PBE0@PBE predicts that a neutral F interstitial in AlGaF6 (space group R-3) (32-atom cell) (remark: doubtful) has a computed widest gap near the Fermi level of 4.922 eV and a net spin moment of the cell of 1 μB.